Simulation summary

At the r²SCAN level, Ba2V2OSe2F2 in I4/mmm shows an occupation n_4p per Se atom of 5.0, an occupied Se 4p band centre relative to the VBM of -4.21 eV, an occupation n_2p per F atom of 5.7 and an occupied F 2p band centre relative to the VBM of -6.55 eV. At the r²SCAN level, Ba2In5Al3 in P-4m2 shows a ΔEf of -0.4 eV atom⁻¹. At the r²SCAN level, Y3Rh9Ga3Si2 in P-62m shows an ε″ (interband, 3 eV) of 12 and an ε″ (interband, 5 eV) of 9.4. At the r²SCAN+rVV10 level, PdSeO3 in P21/m shows an elastic modulus c44 of 35.1 GPa, an elastic modulus c55 of 12.0 GPa, an elastic modulus c66 of 17.3 GPa, an elastic modulus c15 of 2.9 GPa, an elastic modulus c25 of -7.6 GPa and an elastic modulus c35 of 13.4 GPa. At the r²SCAN+U+rVV10 level, TlMnBr4 in P-1 shows an energy above the convex hull of 120 meV atom⁻¹, a density of 5.28 g/cc and a formation enthalpy with spin-orbit coupling of -0.840 eV atom⁻¹. According to r²SCAN+U, ZnMnWO6 in P42nm has a ΔEf of -1.9 eV atom⁻¹. At the r²SCAN level, FePdSi in P4/nmm shows a ΔEf of -0.4 eV atom⁻¹. According to r²SCAN, Ba2CuO3 in Immm has a band gap pressure coefficient of -2.0 meV/GPa, a calculated derivative of the band gap with respect to ln V of 0.18 eV, a calculated dE_g^dir/d ln V of -0.18 eV, a volume dependence of the magnetic moment, ∂ln m/∂ln V of 0.09 and a K of 91.2 GPa. According to r²SCAN, Y2Al3Sn4 in Cmce has an occupation n_5p per Sn atom of 2.8 and a Sn 5p-band center vs. EF (occupied states) of -3.32 eV. At the r²SCAN+rVV10 level, BeSO4·4H2O in I-4c2 shows a mean Be Bader volume of 1.3 Å3, a mean H Bader volume of 1.5 Å3, a mean S Bader volume of 3.6 Å3 and a mean O Bader volume of 18.2 Å3. According to r²SCAN+rVV10, LaFeP in P4/nmm has a localised surface plasmon Q factor (−ε1/ε2) for 633 nm light of 0.01, a percentage of solar radiation absorbed by an opaque slab of 47 %, a VLT (10 nm film) of 29 %, a spectral extent of optical hyperbolicity of 0.00 eV and an average imaginary part of the interband relative permittivity (800–2500 nm) of 28. At the r²SCAN level, Au12Zn6Ge in R-3 shows a mean Bader charge on gold atoms of -0.34 e, a mean Bader charge on zinc atoms of 0.61 e and a mean Bader charge on germanium atoms of 0.44 e.